Computed values

Se vacancy with added F near the interface of amorphous HfO2 on monolayer WSe2, distance to interface 1 = 1.6 Å, in 1L-WSe2; TASK (remark: one site in one model; one charge is only metastable; includes a wider rearrangement of the stack; its depth differs with its charge; the same calculation in HSE06 missed its lab check); CTL (0/-1) referenced to the VBM of single-layer WSe2 -0.34 eV